Calculated properties

## ZnSi₃C₂N₂ [P4̄m2]
r2SCAN+rVV10 results
formation energy from the elements: -0.61 eV per atom